DFT results

| Compound | Symmetry | Case | Functional | Remark | Result |
|---|---|---|---|---|---|
| trigonal InAlN₂ | No. 156 | - | DFT-PBE | doubtful | average electronic part of the relative permittivity 6.505; mean long-wavelength refractive index 2.550 |
| tetragonal CdZnTe₂ | No. 115 | -0.8% uniaxial strain along [001] | DFT-PBE | doubtful | average electronic part of the relative permittivity 9.567; mean long-wavelength refractive index 3.093 |
| trigonal GaSbO₄ | No. 152 | on the lattice of GaAsO4 | PBE0@PBE | - | calculated lowest direct bandgap 4.401 eV |
| orthorhombic Ho₃NiAl₁₀ | No. 47 | - | DFT-PBE | - | volume 19.6 Å3/atom |
| cubic Pb₂HfTiO₆ | No. 225 | - | DFT-HSE06 | doubtful: the step to a band edge, which was taken from another method's bands, may not hold here | calculated lowest direct bandgap 4.000 eV |
| orthorhombic YGa₂N₃ | No. 63 | - | DFT-PBE | doubtful | average electronic part of the relative permittivity 10.39; mean long-wavelength refractive index 3.223 |
| L12 Cu₃Ag | - | -2% biaxial strain in the (001) plane | EAM (force field) | without LO-TO splitting | highest optical phonon frequency at Γ 244 cm^-1 |
| trigonal InAl₂P₃ | No. 156 | - | DFT-PBEsol | - | bulk modulus 79 GPa |
| trigonal Cd₃SiS | No. 156 | on the lattice of Ca3SiS | DFT-PBEsol | - | calculated energy band gap 0.00 eV |
| cubic CsNbSe₃ | No. 221 | - | vdW-DF-cx | - | Poisson's ratio (Hill) 0.265; polycrystalline longitudinal sound velocity 4.571 km/s; polycrystalline shear wave velocity 2.586 km/s; Debye temperature derived from elastic moduli 284.7 K |
| NbSSe | - | 2D slab, +3% biaxial strain in its plane | DFT-r2SCAN | without LO-TO splitting | highest optical phonon frequency at Γ 348 cm^-1 |
| orthorhombic TiVGe₄ | No. 22 | +1% uniaxial strain along [010] | DFT-r2SCAN | - | average DOS within approximately ±0.2 eV of the Fermi level 0.431 states/eV per atom; strain energy per atom 1.148 meV atom⁻¹; axial stress under uniaxial loading (tensile positive) 2.205 GPa |